Task: estimate the HSE06 on r²SCAN geometries result for a Ga atom (bonded to 5 O; 3.81 Å from the defect) at interstitial H (charge +1; as a hydroxyl; nearest metals Zn at 2.5 Å, Zn at 2.5 Å, In at 2.6 Å, In at 2.8 Å and In at 3.1 Å) in amorphous InGaZnO4 (remark: such values missed their lab check; a learned potential made the glass; includes a lasting rearrangement of the glass).
Answer: quadrupole coupling C_Q of ⁷¹Ga -13.3 MHz

Q: What does r²SCAN+rVV10 give for the reaction [C2H3O2]* + HfCp(OMe)3 → OMe* + [C2H3O2]Hf(C5H5)(OMe)2* (HfCp(OMe)3 = (cyclopentadienyl)trimethoxohafnium) at a full inhibitor layer of acetic acid (bound by AcOH → C2H3O2* + ½ H2; 7.6 per nm²) on bare Ru(0001) (1.57 nm² cell) (remark: not checked against measurements; from a constrained structure, not a true saddle; its electronic state is in doubt)?
A: The transition-state energy (relative to the separated reactants) is 4.58 eV and the activation barrier (from the adsorbed state) is 5.14 eV.

Q: What does HISS give for a Ta interstitial defect in diamond cubic elemental silicon (M$_{tot}$ = 1 μ_B at q = 0, M$_{tot}$ = 0 μ_B at q = -1) (remark: such values missed their lab check)?
A: The emission width at 0 K (hole capture at charge -1) is 0.12 eV.

Q: What does CCSD(T)//ωB97X-D3(BJ) give for the gas-phase DEA reaction SiFBr + e⁻ → SiBr⁻ + F (remark: not checked against measurements)?
A: The thermochemical threshold energy at 0 K is 4.90 eV.